DFT results

Sb(Zn) in zinc-blende ZnSe (charge +1, no free-carrier scattering, 1e20 defects/cm³) was studied in PBEsol (partly with r2SCAN force constants) + T-matrix and Boltzmann transport (remark: the same calculation in r2SCAN missed its lab check on dopants that give free carriers; the defect's scattering is probably a little low; from a small supercell, whose images affect the defect strongly), where its mean phonon relaxation rate due to defect scattering at 0.5 THz equals 0.79 ns⁻¹, its mean phonon relaxation rate due to defect scattering at 1 THz equals 120 ns⁻¹, its mean phonon relaxation rate due to defect scattering at 1.5 THz equals 78 ns⁻¹, its mean phonon relaxation rate due to defect scattering at 2 THz equals 52 ns⁻¹ and its mean phonon relaxation rate due to defect scattering at 3 THz equals 17 ns⁻¹.
Within ωB97M-V//ωB97X-D3(BJ), gaseous CoEt(CO)4 (name: tetracarbonyl(ethyl)cobalt) (remark: not checked against measurements; the double hybrid and the other functionals disagree) is found to have a first vertical ionization energy of 8.14 eV, a first adiabatic ionization energy of 7.23 eV and an EA (adiabatic, to the rearranged anion) of 1.02 eV.
The reaction S-S + CH3OH → S-OCH3 + H-S of one molecule with one S-S bond in GeS₂ glass (at one 2.06 Å bond picked for a low product, with the attacked S bonded to 1 S and 1 Ge, and the leaving S to 1 S and 1 Ge at an angle of 95° to the bond) was studied in PBE0-D3(BJ) on r2SCAN+rVV10 geometries (remark: barely checked against measurements; a learned potential made the glass; probably about 0.2 eV too low, to judge by coupled cluster on molecules; the highest of 2 saddles), where its energy of the activated complex relative to the free gas and the bare glass equals 3.14 eV and its E_act with respect to the molecule's most favorable state next to the bond equals 3.56 eV.
Within PBEsol on r2SCAN geometries, a recoiling Ga atom in GaN (space group P63mc) (wurtzite structure, bonded to 4 N, 192-atom cell at 0 K, kicked about 3° off [000-1], 69° from pointing at a bonded neighbour, on a line that passes 0.2 Å from the N atom 3.2 Å ahead, one trajectory after a recoil of 51.4 eV) (remark: not checked against measurements) is found to have a highest potential energy of any trajectory frame, referenced to the ideal crystal of 38.12 eV.
amorphous LaAlO₃ with one added Co atom (charge +2, mean over cells) was studied in r2SCAN (remark: not checked against measurements; a learned potential made the glass; a lower path may be missing), where its effective migration barrier over 10 Å, measured from the lowest site equals 2.42 eV.
Within LC-ωPBE-D3(BJ)/SMD//B3LYP-D4 with no outer waters, the aqueous conversion of [Y(C2H3O2)2(H2O)5]⁺ (tricapped trigonal prismatic, singlet, ligand bound by 4 carboxyl O) to [Y(C2H3O2)2(H2O)7]⁺ (tricapped trigonal prismatic, singlet, ligand bound by 2 carboxyl O) (balanced by liquid water; ligand, in any protonation state: acetate) (remark: not checked against measurements) is found to have a standard Gibbs energy difference (products − reactants) at 25 °C of 35.8 kJ mol⁻¹.
Within HISS, nitrogen vacancy near the Si₃N₄/Si(111) interface (4.5 Å into the amorphous Si3N4 from interface 1, at a site bonded to 3 Si) (remark: one site in one model; shallow levels aren't counted) is found to have an equilibrium trap charge state with EF at Ev of Si of 1 e and a q(EF = EC), Si of -1 e.
Within LDA, yttrium-doped TiO₂ anatase with interstitial lithium (1 Y in place of Ti and 1 Li_int in 16 formula units) (lowest arrangement found, stress-free, space group P1, the ideal anatase cell's axes a ≤ b) (remark: the same calculation in PBEsol on the r2SCAN+rVV10 structure missed its lab check) is found to have an ε∞ along a of 6.56, a high-frequency dielectric constant along b of 6.51 and an electronic (ion-clamped) permittivity along c of 5.98.
Within r2SCAN, calcium-doped wurtzite ZnS (33.3% of cation sites) (stress-free, one quasi-random Zn32Ca16S48 cell) (remark: not checked against measurements) is found to have a thickness-extensional coupling factor squared, k_t² of 15.6 %.
Ir(CH₂CHCH₂)(CO)₃* → Ir(CO)₃* + CH₂CHCH₂* on Ir(100) was studied in rev-vdW-DF2 (remark: this method missed its lab check; it probably has a faster way to split), where its forward barrier Ea,fwd, referenced to the adsorbed reactant equals 0.39 eV and its energy of the activated complex relative to the reactant in the gas phase equals -4.72 eV.
Within LAK on r2SCAN geometries, an O atom (bonded to 3 In and 1 Ga at 1.89 to 2.34 Å) in amorphous In-Ga-Zn-O (In:Ga:Zn = 4:1:1) (defect-free, quenched sample 6) (remark: such values missed their lab check; a learned potential made the glass) is found to have a ¹⁷O QCC (C_Q) of -2.23 MHz.
Within RPBE, Pt(111)-supported Fe6 cluster (lowest form found, unreacted with the surface) (remark: the same calculation in r2SCAN+rVV10 missed its lab check) is found to have a binding energy per atom relative to isolated adatoms (positive = bound) of 0.00 eV, a ΔE for detaching one adatom to infinite separation on the surface of 0.05 eV, a per-atom energy with the bulk metal as zero of 0.37 eV, a cluster binding energy per atom with respect to atoms in vacuum (> 0 if bound) of 3.90 eV, a binding energy relative to separate adsorbed clusters of 4 and 2 atoms (positive if bound) of 0.25 eV and a binding energy relative to separate adsorbed clusters of 3 and 3 atoms (positive if bound) of 0.24 eV.
Within optB88-vdW//rev-vdW-DF2, the reaction Ru(CO)4* → Ru(CO)3* + CO* on Ru/Si-terminated CsCl-type RuSi(110) precovered with 16.5 Ru per nm² (0.97 nm² cell) (remark: the same calculation in rev-vdW-DF2 missed its lab check on clean surfaces' barriers; the program warned about an electronic state; the top lies below the separated reactants or products) is found to have an energy of the activated complex relative to the reactant in the gas phase of -5.10 eV.
Within rev-vdW-DF2, Al(C₂H₅)₃(ads) on (Al,Co)-terminated CoAl(110) with PF₃(ads) already present at 2.2 nm⁻² (0.91 nm² cell) (remark: an adsorbed state may be short-lived; it may split as it lands) is found to have a total net Bader charge summed over the adsorbate atoms of 0.23 e, an adsorption-induced work function change of -0.45 eV and a harmonic ν_max of the adsorbate of 3051 cm⁻¹.
Pd at the Rh Σ3 (112)[11̄0] symmetric tilt GB (fcc) (substituting for Rh 1.4 Å from the boundary plane, one solute atom per 0.71 nm²) was studied in r2SCAN (remark: this method missed its lab check), where its energy of the segregated solute minus that of the solute on a substitutional site in bulk Rh equals -0.01 eV.
Within LAK on r2SCAN geometries, an O atom (bonded to 2 In and 1 Zn; 1.77 Å from the defect) at interstitial H (charge +1; as a hydroxyl; nearest metals Zn at 2.3 Å, In at 2.4 Å, In at 2.4 Å, In at 2.6 Å and In at 3.7 Å) in amorphous ternary oxide containing indium and zinc in a mole ratio of 5 to 1 (remark: such values missed their lab check; a learned potential made the glass) is found to have a ¹⁷O QCC (C_Q) of 3.77 MHz.
Within PBEsol on r2SCAN+rVV10 geometries, perovskite CaTiO3 with 4 La for Ca and 4 Sc for Ti in 8 formula units (one quasi-random cell, stress-free, space group P1, pseudocubic axes a ≤ b ≤ c) (remark: not checked against measurements) is found to have a mean Z*aa(Ca) of 2.49 e, a site-averaged b-axis Born effective charge of calcium of 2.55 e, a mean Born effective charge Z*cc of Ca of 2.55 e, a mean Z*aa(La) of 4.01 e, a site-averaged b-axis Born effective charge of lanthanum of 4.27 e and a mean Born effective charge Z*cc of La of 4.18 e.
Within r2SCAN molecular dynamics, the S primary knock-on atom (PKA) in WS₂ (2H polytype, bonded to 3 W, 150-atom cell at 0 K, at r2SCAN+rVV10's lattice, kicked about 3° off [10-10], 65° from pointing at a bonded neighbour, on a line that passes 1.4 Å from the W atom 3.7 Å ahead, one trajectory after a recoil of 24.8 eV) (remark: may be off, as a trajectory didn't conserve energy well) is found to have a primary knock-on atom (PKA) kinetic energy Ek at a simulation time of 3.7 fs of 23.67 eV, a primary knock-on atom (PKA) kinetic energy Ek at a simulation time of 5.6 fs of 22.46 eV, a primary knock-on atom (PKA) kinetic energy Ek at a simulation time of 8.55 fs of 20.19 eV, a primary knock-on atom (PKA) kinetic energy Ek at a simulation time of 11.68 fs of 17.67 eV, a primary knock-on atom (PKA) kinetic energy Ek at a simulation time of 17.4 fs of 13.57 eV and a primary knock-on atom (PKA) kinetic energy Ek at a simulation time of 27.4 fs of 7.52 eV.
Within PBE0-D3(BJ) on r2SCAN+rVV10 geometries, the reaction Hf-O + HBr → Hf-Br + H-O of one molecule with one Hf-O bond in HfAl₂O₅ glass (at one 2.96 Å bond picked as typical, with the attacked Hf bonded to 6 O, and the leaving O to 3 Al at angles of 74°, 77° and 136° to the bond) (remark: a learned potential made the glass) is found to have a computed Eg (Γ point, unreacted cell without the molecule) of 6.62 eV.
Within LAK on r2SCAN geometries, an O atom (bonded to 2 In and 2 Ga at 1.88 to 2.29 Å) in amorphous In-Ga-Zn-O (In:Ga:Zn = 3:2:1) (defect-free, quenched sample 7) (remark: such values missed their lab check; a learned potential made the glass) is found to have a ¹⁷O QCC (C_Q) of 3.16 MHz.
The reaction YCl3* + DME(g) → YCl3(DME)* (DME = 1,2-dimethoxyethane) at a top Y atom (originally bonded to 5 O) on pristine bixbyite Y₂O₃(111) surface (1.94 nm² cell) was studied in rev-vdW-DF2//r2SCAN+rVV10 (remark: not checked against measurements; a state may be metastable), where its reaction energy of the ligand uptake step equals -0.68 eV.
The reaction O-H* + Ti(NMe2)4 → O-Ti(NMe2)3* + HNMe2 (first ligand exchange) on Si(111), with one OH on each top Si atom (1.15 nm² cell) was studied in r2SCAN+rVV10 (remark: its k-points omit Γ, so the gap may be too wide), where its computed electronic gap of the thin slab model with its surface states prior to the reaction step equals 1.30 eV and its computed post-reaction bandgap of the thin slab with surface states included and any volatile product desorbed equals 1.30 eV.
Within harmonic transition-state theory on rev-vdW-DF2, TaF₅* → TaF₄* + F* on Al₃Ta(110), Al-terminated, 3.6 CH₃CH(CH₂)CH₃ nm⁻² precoverage (1.4 nm² cell) (remark: this method missed its lab check on clean surfaces' barriers; the layer rearranges into a higher form than its reference, and a lower one may exist; any barrier to entering the layer is left out; may be too fast, as any rise to the separated fragments isn't counted) is found to have a base-10 logarithm of the reaction probability per incident gas molecule at 300 °C, if not blocked by the layer of 0.0.
Within r2SCAN, Pd(Ru) in Ru₂Al₃ (space group I4/mmm) is found to have a partial charge on palladium from Bader analysis of -1.99 e, a local magnetic moment on Pd of 0 Bohr magnetons, a V_rel of 1.7 Å³, a nearest Pd–Al separation of 2.57 Å and a nearest Pd–Ru separation of 2.96 Å.